Simulation summary

With HSE06 ΔSCF on r²SCAN+rVV10 geometries, we obtain for an N atom (in C6H17HfN2O; bonded to 2 C and Hf; accepting an H bond from O; one of 2 alike) of the adsorbed product of the step O-Hf(NEtMe)3* + H2O → O-Hf(NEtMe)2(OH)* + HNEtMe (earlier: Hf(NEtMe)4 binds at O-H and loses NEtMe as HNEtMe) on hydroxylated hexagonal La2O3(0001), with 10.0 OH per nm² (coverage 0.83 per nm²) (remark: its lab check passed, but had no case like this; one of several forms of this termination; the surface is metastable, as it has a lower form; the product may have lower forms; a little less sure, as it converged slowly) a N 1s BE (vs. E_vac of the adsorbate-free surface, one-point calibration to experiment) of 400.99 eV.
Calculations on a surface N atom (bonded to 5 Ti, and to Si of the adsorbate; 0.1 Å above the adsorbate-free surface's top heavy atom) beside the adsorbed product of the step SiH3(NSi2H6) → SiH3* + NSi2H6* on bare TiN(100) (coverage 0.86 per nm²) with RPBE ΔSCF on r²SCAN+rVV10 geometries (remark: its lab check passed, but had no case like this; the program warned about the relaxation's electronic state; the product may have lower forms) yield a N 1s core-level binding energy (CLBE, Fermi-level reference, aligned to one measured peak) of 397.62 eV and a ΔBE(N 1s) vs. the substrate peak of 0.40 eV.
With PBEsol ΔSCF on r²SCAN+rVV10 geometries, we obtain for an N atom (in C4H12NSi; bonded to 2 C and Si, and to Hf of the surface) of the adsorbed product of the step O-H* + SiH2(NEt2)2 → O-SiH2(NEt2)* + HNEt2 on hydroxylated monoclinic HfO2(-111), with 2.3 terminal OH and 2.3 bridging OH per nm² (coverage 0.76 per nm²) (remark: its lab check passed, but had no case like this; the product may have lower forms) a N 1s BE (vs. E_vac of the adsorbate-free surface, one-point calibration to experiment) of 403.87 eV.
With PBEsol ΔSCF on r²SCAN+rVV10 geometries, we obtain for an N atom (in F2N; bonded to 2 F, and to Ge of the surface) of reacted NF3 (split into F2N (on Ge) and F (on Ge)) on Ge(100)-(2×1):H,OH with one of each on every dimer and all OH along the same edge of the row (surface coverage 0.78 nm⁻²) (remark: other products may be lower; less sure, as electrons probably drifted into a level that the hole pulls down) a N 1s BE (vs. E_vac of the adsorbate-free surface, one-point calibration to experiment) of 406.89 eV.